[r2SCAN+rVV10] bismuth nickel selenide BiNiSe (space group P3m1): electrons per atom (filled shells, Bi 6s) = 1.9, band centre from the Fermi level (filled shells, Bi 6s) = -10.92 eV, electrons per atom (filled shells, Bi 6p) = 3.0, band centre from the Fermi level (filled shells, Bi 6p) = -3.09 eV, electrons per atom (filled shells, Ni 3d) = 8.8, band centre from the Fermi level (filled shells, Ni 3d) = -2.00 eV
[r2SCAN+U] NbW3(PO4)6 (space group P1): electrons per atom (filled shells, Nb 4d) = 2.5, band centre from the valence band top (filled shells, Nb 4d) = -7.07 eV, electrons per atom (filled shells, W 5d) = 3.5, band centre from the valence band top (filled shells, W 5d) = -5.04 eV, electrons per atom (filled shells, P 3p) = 1.0, band centre from the valence band top (filled shells, P 3p) = -7.75 eV
[DFT-r2SCAN] MnRh3 (space group Cmmm): electrons per atom (filled shells, Mn 3d) = 5.5, band centre from the Fermi level (filled shells, Mn 3d) = -2.98 eV, electrons per atom (filled shells, Rh 4d) = 8.3, band centre from the Fermi level (filled shells, Rh 4d) = -2.87 eV
[r2SCAN+rVV10] C5H4N2O7U (space group P21/c): electrons per atom (filled shells, O 2p) = 4.6, band centre from the valence band top (filled shells, O 2p) = -2.66 eV, electrons per atom (filled shells, N 2p) = 3.3, band centre from the valence band top (filled shells, N 2p) = -4.48 eV, electrons per atom (filled shells, H 1s) = 0.5, band centre from the valence band top (filled shells, H 1s) = -6.48 eV
[r2SCAN+U+rVV10] (NH4)2Mn3(P2O7)2·2H2O (space group P21/c): electrons per atom (filled shells, N 2p) = 4.2, band centre from the valence band top (filled shells, N 2p) = -8.29 eV, electrons per atom (filled shells, H 1s) = 0.4, band centre from the valence band top (filled shells, H 1s) = -8.44 eV, electrons per atom (filled shells, Mn 3d) = 5.2, band centre from the valence band top (filled shells, Mn 3d) = -2.01 eV
[DFT-r2SCAN] intermetallic Ir2PdZn8 (space group Immm): electrons per atom (filled shells, Ir 5d) = 8.7, band centre from the Fermi level (filled shells, Ir 5d) = -2.56 eV, electrons per atom (filled shells, Pd 4d) = 9.6, band centre from the Fermi level (filled shells, Pd 4d) = -3.56 eV, electrons per atom (filled shells, Zn 3d) = 10, band centre from the Fermi level (filled shells, Zn 3d) = -7.49 eV
[DFT-r2SCAN] La2MgIr4Ga3 (space group P-4m2): electrons per atom (filled shells, Ga 4s) = 1.2, band centre from the Fermi level (filled shells, Ga 4s) = -7.10 eV, electrons per atom (filled shells, Ga 4p) = 2.2, band centre from the Fermi level (filled shells, Ga 4p) = -3.28 eV
[DFT-r2SCAN] intermetallic Ti2Pd3Au4 (space group C2/m): electrons per atom (filled shells, Ti 3d) = 2.8, band centre from the Fermi level (filled shells, Ti 3d) = -2.30 eV, electrons per atom (filled shells, Pd 4d) = 9.3, band centre from the Fermi level (filled shells, Pd 4d) = -3.06 eV, electrons per atom (filled shells, Au 5d) = 9.6, band centre from the Fermi level (filled shells, Au 5d) = -4.97 eV
[r2SCAN+rVV10] Rb5BiO4F2 (space group Amm2): electrons per atom (filled shells, Rb 4p) = 6.0, band centre from the valence band top (filled shells, Rb 4p) = -8.79 eV, electrons per atom (filled shells, Bi 6s) = 1.0, band centre from the valence band top (filled shells, Bi 6s) = -7.27 eV, electrons per atom (filled shells, Bi 6p) = 1.3, band centre from the valence band top (filled shells, Bi 6p) = -2.34 eV
[DFT-r2SCAN] intermetallic TiNb2Au (space group P4mm): electrons per atom (filled shells, Ti 3d) = 2.8, band centre from the Fermi level (filled shells, Ti 3d) = -1.43 eV, electrons per atom (filled shells, Nb 4d) = 4.4, band centre from the Fermi level (filled shells, Nb 4d) = -1.77 eV, electrons per atom (filled shells, Au 5d) = 9.5, band centre from the Fermi level (filled shells, Au 5d) = -5.35 eV
[r2SCAN+rVV10] lithium yttrium actinium telluride Li2YAcTe4 (space group P2/m): electrons per atom (filled shells, Te 5p) = 4.7, band centre from the valence band top (filled shells, Te 5p) = -1.77 eV
[r2SCAN+rVV10] lanthanum zinc aluminum selenide La3ZnAlSe7 (space group P63): electrons per atom (filled shells, Se 4p) = 4.7, band centre from the valence band top (filled shells, Se 4p) = -2.02 eV
[r2SCAN+rVV10] Ba2Zn2Sb3 (space group C2/m): electrons per atom (filled shells, Sb 5p) = 4.6, band centre from the Fermi level (filled shells, Sb 5p) = -2.42 eV
[DFT-r2SCAN] scandium indium titanium sulfide Sc3In3TiS8 (space group R-3m): electrons per atom (filled shells, Sc 3d) = 1.6, electrons per atom (filled shells, In 5s) = 1.7, band centre from the Fermi level (filled shells, In 5s) = -3.67 eV, electrons per atom (filled shells, In 5p) = 1.0, electrons per atom (filled shells, Ti 3d) = 2.5, band centre from the Fermi level (filled shells, Ti 3d) = -3.67 eV
[r2SCAN+rVV10] Cs2AuICl6 (space group I4/mmm): electrons per atom (filled shells, Cs 5p) = 6.0, band centre from the valence band top (filled shells, Cs 5p) = -8.32 eV, electrons per atom (filled shells, Au 5d) = 9.4, band centre from the valence band top (filled shells, Au 5d) = -3.49 eV, electrons per atom (filled shells, I 5p) = 4.2, electrons per atom (filled shells, Cl 3p) = 5.5
[DFT-r2SCAN] intermetallic ErCoSn (space group Pnma): electrons per atom (filled shells, Sn 5p) = 3.2, band centre from the Fermi level (filled shells, Sn 5p) = -2.80 eV
[DFT-r2SCAN] TaNbSn4 (space group I4/mcm): electrons per atom (filled shells, Sn 5p) = 2.6, band centre from the Fermi level (filled shells, Sn 5p) = -2.94 eV
[DFT-r2SCAN] intermetallic Fe2Rh4Ir3 (space group C2/m): electrons per atom (filled shells, Fe 3d) = 6.4, band centre from the Fermi level (filled shells, Fe 3d) = -3.60 eV, electrons per atom (filled shells, Rh 4d) = 8.2, band centre from the Fermi level (filled shells, Rh 4d) = -3.12 eV, electrons per atom (filled shells, Ir 5d) = 7.9, band centre from the Fermi level (filled shells, Ir 5d) = -3.57 eV
[DFT-r2SCAN] intermetallic Y2NiIrAl (space group Imm2): electrons per atom (filled shells, Y 4d) = 2.1, band centre from the Fermi level (filled shells, Y 4d) = -2.48 eV, electrons per atom (filled shells, Ni 3d) = 8.9, band centre from the Fermi level (filled shells, Ni 3d) = -1.94 eV, electrons per atom (filled shells, Ir 5d) = 8.1, band centre from the Fermi level (filled shells, Ir 5d) = -2.86 eV
[DFT-r2SCAN] intermetallic LuMn2 (space group Cmcm): electrons per atom (filled shells, Lu 5d) = 2.5, band centre from the Fermi level (filled shells, Lu 5d) = -1.82 eV, electrons per atom (filled shells, Lu 4f) = 14, band centre from the Fermi level (filled shells, Lu 4f) = -4.61 eV, electrons per atom (filled shells, Mn 3d) = 5.6, band centre from the Fermi level (filled shells, Mn 3d) = -2.98 eV
[r2SCAN+rVV10] C15H13Br2CoN5S (space group P-1): electrons per atom (filled shells, Co 3d) = 7.3, band centre from the valence band top (filled shells, Co 3d) = -2.10 eV, electrons per atom (filled shells, C 2p) = 2.7, band centre from the valence band top (filled shells, C 2p) = -5.58 eV, electrons per atom (filled shells, N 2p) = 2.8, band centre from the valence band top (filled shells, N 2p) = -5.81 eV
[r2SCAN+U] cotunnite-type MnF2 (space group Pnma): electrons per atom (filled shells, Mn 3d) = 5.1, band centre from the valence band top (filled shells, Mn 3d) = -1.39 eV, electrons per atom (filled shells, F 2p) = 5.7, band centre from the valence band top (filled shells, F 2p) = -3.79 eV
[r2SCAN+rVV10] Sn4SbTe7 (space group P-3m1): electrons per atom (filled shells, Sn 5s) = 1.7, band centre from the Fermi level (filled shells, Sn 5s) = -6.67 eV, electrons per atom (filled shells, Sn 5p) = 2.2, electrons per atom (filled shells, Sb 5s) = 1.9, band centre from the Fermi level (filled shells, Sb 5s) = -8.91 eV, electrons per atom (filled shells, Sb 5p) = 2.8
[DFT-r2SCAN] intermetallic Ta6RuGa (space group Pm-3): electrons per atom (filled shells, Ta 5d) = 4.0, band centre from the Fermi level (filled shells, Ta 5d) = -2.30 eV, electrons per atom (filled shells, Ru 4d) = 7.2, band centre from the Fermi level (filled shells, Ru 4d) = -2.81 eV, electrons per atom (filled shells, Ga 4s) = 1.1, band centre from the Fermi level (filled shells, Ga 4s) = -7.61 eV